{"compound": "Y5Se5S2", "space_group": "C2/m", "method": "r2SCAN+rVV10", "width of the hyperbolic energy window [eV]": 0.49, "C*": 9, "lightness index L*": 50, "a* (+ red, − green)": -1, "CIELAB b*": -9, "minimum principal-axis plasma energy ħω_p,min [eV]": 1.03}
{"compound": "RhCu2Al7", "space_group": "P4/mnc, No. 128", "method": "r2SCAN meta-GGA", "width of the hyperbolic energy window [eV]": 0.00, "C*": 3, "lightness index L*": 83, "a* (+ red, − green)": 1, "CIELAB b*": -3, "minimum principal-axis plasma energy ħω_p,min [eV]": 2.85}
{"compound": "Pd5AgAs", "space_group": "P4/mmm, No. 123", "method": "r2SCAN meta-GGA", "width of the hyperbolic energy window [eV]": 0.00, "C*": 2, "lightness index L*": 79, "a* (+ red, − green)": 1, "CIELAB b*": 2, "minimum principal-axis plasma energy ħω_p,min [eV]": 5.10}
{"compound": "Cu8Ge", "space_group": "I4/mmm, No. 139", "method": "r2SCAN meta-GGA", "width of the hyperbolic energy window [eV]": 0.00, "C*": 12, "lightness index L*": 85.8, "a* (+ red, − green)": 6, "CIELAB b*": 11, "minimum principal-axis plasma energy ħω_p,min [eV]": 6.99}
{"compound": "BaMg4Ag", "space_group": "Pmma, No. 51", "method": "r2SCAN meta-GGA", "width of the hyperbolic energy window [eV]": 0.00, "C*": 0.0, "lightness index L*": 86, "a* (+ red, − green)": 0.00, "CIELAB b*": 0.0, "minimum principal-axis plasma energy ħω_p,min [eV]": 2.46}
{"compound": "Sr3PtZn3", "space_group": "C2/m, No. 12", "method": "r2SCAN meta-GGA", "width of the hyperbolic energy window [eV]": 0.00, "C*": 2, "lightness index L*": 78.3, "a* (+ red, − green)": 1, "CIELAB b*": 2, "minimum principal-axis plasma energy ħω_p,min [eV]": 2.29}
{"compound": "Ti5Tl", "space_group": "R32", "method": "r2SCAN meta-GGA", "width of the hyperbolic energy window [eV]": 0.00, "C*": 2, "lightness index L*": 81, "a* (+ red, − green)": -2, "CIELAB b*": 2, "minimum principal-axis plasma energy ħω_p,min [eV]": 1.71}
{"compound": "ScTaGe", "space_group": "P4/nmm, No. 129", "method": "r2SCAN+rVV10", "width of the hyperbolic energy window [eV]": 0.00, "C*": 2, "lightness index L*": 76, "a* (+ red, − green)": 1, "CIELAB b*": 1, "minimum principal-axis plasma energy ħω_p,min [eV]": 2.47}
{"compound": "Ni2O3", "space_group": "R-3c, No. 167", "method": "r2SCAN meta-GGA", "width of the hyperbolic energy window [eV]": 0.00, "C*": 8, "lightness index L*": 66, "a* (+ red, − green)": -3, "CIELAB b*": -8, "minimum principal-axis plasma energy ħω_p,min [eV]": 2.10}
{"compound": "Bi5Fe2O12", "space_group": "C2/m, No. 12", "method": "r2SCAN meta-GGA", "width of the hyperbolic energy window [eV]": 0.13, "C*": 14, "lightness index L*": 61, "a* (+ red, − green)": 1, "CIELAB b*": 14, "integrated solar absorptance A_sol of an optically flat surface [%]": 73}
{"compound": "HfTa3Si2", "space_group": "Fmm2, No. 42", "method": "r2SCAN meta-GGA", "width of the hyperbolic energy window [eV]": 0.00, "C*": 1, "lightness index L*": 76, "a* (+ red, − green)": 1, "CIELAB b*": 1, "minimum principal-axis plasma energy ħω_p,min [eV]": 2.91}
{"compound": "TaAu3", "space_group": "P4/nmm, No. 129", "method": "r2SCAN meta-GGA", "width of the hyperbolic energy window [eV]": 0.00, "C*": 5.1, "lightness index L*": 80, "a* (+ red, − green)": 5, "CIELAB b*": 2, "minimum principal-axis plasma energy ħω_p,min [eV]": 4.10}
{"compound": "ScRu2B3", "space_group": "Cmcm, No. 63", "method": "r2SCAN meta-GGA", "width of the hyperbolic energy window [eV]": 0.04, "C*": 2, "lightness index L*": 78, "a* (+ red, − green)": -2, "CIELAB b*": 0.0, "minimum principal-axis plasma energy ħω_p,min [eV]": 1.62}
{"compound": "Sc3Rh4", "space_group": "R-3, No. 148", "method": "r2SCAN+rVV10", "width of the hyperbolic energy window [eV]": 0.00, "C*": 7, "lightness index L*": 76, "a* (+ red, − green)": 5, "CIELAB b*": 5, "minimum principal-axis plasma energy ħω_p,min [eV]": 2.75}
{"compound": "Ti3GeC2", "space_group": "P6_3/mmc, No. 194", "method": "r2SCAN meta-GGA", "width of the hyperbolic energy window [eV]": 0.00, "C*": 3, "lightness index L*": 76.1, "a* (+ red, − green)": -1, "CIELAB b*": 3, "minimum principal-axis plasma energy ħω_p,min [eV]": 3.82}
{"compound": "KPtIn6", "space_group": "P4/mmm, No. 123", "method": "r2SCAN meta-GGA", "width of the hyperbolic energy window [eV]": 0.00, "C*": 1, "lightness index L*": 83.4, "a* (+ red, − green)": 0.00, "CIELAB b*": -1, "minimum principal-axis plasma energy ħω_p,min [eV]": 3.44}